First-principles data

We ran DD-RSH-CAM on interstitial K in Al8SbAs7 (F-43m) (an ordered alloy) and found that its distance from the K atom to its nearest neighbour, Al (charge +1) is 2.74 Å.